Ca<sub>3</sub>FeO (space group Pm-3m, no. 221)
functional: r²SCAN
volume: 22.3 Å³/atom

B<sub>2</sub>Ga<sub>2</sub>InP<sub>5</sub> (space group R3m, no. 160)
functional: GGA-PBEsol
volume: 17.5 Å³/atom

Co<sub>3</sub>NiPt<sub>2</sub>Si<sub>3</sub> (space group P3m1, no. 156)
functional: GGA-PBEsol
volume: 13.0 Å³/atom

CdO<sub>3</sub>SnZn (space group P2<sub>1</sub>/m, no. 11)
functional: GGA-PBEsol
volume: 13.9 Å³/atom

Nb<sub>3</sub>Ti<sub>4</sub> (space group I4/mmm, no. 139)
functional: GGA-PBEsol
volume: 16.9 Å³/atom

Cs<sub>4</sub>Mg<sub>2</sub>SiSn (space group Amm2, no. 38)
functional: PET-OMat-S (machine-learned potential)
volume: 45.8 Å³/atom

Co<sub>4</sub>Ge<sub>4</sub>NbZr (space group Cmmm, no. 65)
functional: HISS+SOC
volume: 13.6 Å³/atom

HgS<sub>2</sub>Sn (space group P-3m1, no. 164)
functional: PET-OMat-S (machine-learned potential)
volume: 29.2 Å³/atom